crystal & symmetry & method & result \\
\hline
rhombohedral Ga3Al2As2Sb3 & R3m, No. 160 & GGA-PBE & lowest zone-centre optic mode frequency (negative when imaginary) 34.83 1/cm \\
orthorhombic Pt2GeSi & Pmc2_1, No. 26 & PET-OMat-S (machine-learned potential) & lowest zone-centre optic mode frequency (negative when imaginary) -32.36 1/cm \\
MgCdCl4 & C2/m & PBE+D3(BJ) & lowest zone-centre optic mode frequency (negative when imaginary) 69.43 1/cm; one-third of the trace of the high-frequency dielectric tensor 3.185; polarization-averaged long-wavelength refractive index 1.785 \\
monoclinic SnGeBi4Te8 & Cm, No. 8 & PET-OMat-S+D3(BJ) (machine-learned potential) & lowest zone-centre optic mode frequency (negative when imaginary) 25.31 1/cm \\
orthorhombic AuCu2Al & Pmmm, No. 47 & MACE-MPA-0 (machine-learned potential) & lowest zone-centre optic mode frequency (negative when imaginary) 103.3 1/cm \\
monoclinic BiSbTe3 & P2/m, No. 10 & PET-OMat-S+D3(BJ) (machine-learned potential) & lowest zone-centre optic mode frequency (negative when imaginary) 37.31 1/cm \\
hexagonal TaSiC2 & P6_3mc, No. 186 & GGA-PBE & lowest zone-centre optic mode frequency (negative when imaginary) 56.37 1/cm \\
trigonal TiCrSb2 & P-3m1, No. 164 & PET-OMat-S (machine-learned potential) & lowest zone-centre optic mode frequency (negative when imaginary) 130.7 1/cm \\
Ga13C2 & R-3m & PET-MAD-S 1.6 (machine-learned potential) & lowest zone-centre optic mode frequency (negative when imaginary) 72.99 1/cm \\
GeSb2STe3 & R3m & LDA & lowest zone-centre optic mode frequency (negative when imaginary) 41.13 1/cm \\
Nb2WMo2 & C2/m & PET-MAD-S 1.6 (machine-learned potential) & lowest zone-centre optic mode frequency (negative when imaginary) 119.5 1/cm \\
orthorhombic PdNi & Pmmn, No. 59 & SevenNet-0 (machine-learned potential) & lowest zone-centre optic mode frequency (negative when imaginary) 90.90 1/cm \\